Simulation summary

According to harmonic transition-state theory on optB88-vdW//rev-vdW-DF2, *MoO<sub>2</sub>Cl<sub>2</sub> → *MoOCl<sub>2</sub> + *O on Mo(110) predosed with hydrogen to 10.7 atoms nm⁻² (slab area 1.12 × 10⁻¹⁴ cm² per cell) (remark: the same calculation in rev-vdW-DF2 missed its lab check on clean surfaces' barriers; the layer rearranges into a higher form than its reference, and a lower one may exist; it may split as it lands; may be too fast, as any rise to the separated fragments isn't counted) has a log10 of the rate constant of the forward reaction in s⁻¹ at 200 °C of 11.0, a log10 of the rate constant of the forward reaction in s⁻¹ at 300 °C of 11.4 and a log10 of the rate constant of the forward reaction in s⁻¹ at 400 °C of 11.7.

According to harmonic transition-state theory on RPBE//rev-vdW-DF2, the elementary step CH<sub>3</sub>O* + * → HCHO* + H* on Ru(10-11) has a log10 of the rate constant of the forward reaction in s⁻¹ at 200 °C of 5.0, a log10 of the rate constant of the forward reaction in s⁻¹ at 300 °C of 6.4, a log10 of the rate constant of the forward reaction in s⁻¹ at 400 °C of 7.3 and a log10 of the reverse rate constant in s⁻¹ at 300 °C, per site at unit coverages of 4.7.